Computed values

DFT-r2SCAN gives Ca2AgAu3 (Cm) a R(450 nm) of 57 %, a R(550 nm) of 60 %, a R(633 nm) of 52 % and a R(650 nm) of 50 %. DFT-r2SCAN gives ScTi2N3 (Immm) an interband contribution to ε_2 at 0.5 eV of 22, an interband contribution to ε_2 at 0.75 eV of 32, an interband contribution to ε_2 at 1 eV of 7.8, an interband contribution to ε_2 at 1.25 eV of 3.5, an interband contribution to ε_2 at 1.5 eV of 2.1 and an interband contribution to ε_2 at 2 eV of 1.2.